First-principles data

| Formula | Case | Theory | Remark | Thermodynamically stable charge state for all Fermi levels in the In0.5Ga0.5As gap [e] |
|---|---|---|---|---|
| germanium on the gallium site near the interface of Al2O3 on cation-terminated In0.5Ga0.5As(001) | 3.6 Å deep in In0.5Ga0.5As, from interface 1 at its cation-terminated top (001) face bordering Al2O3 | HISS | one site in one model; shallow levels aren't counted | 1 |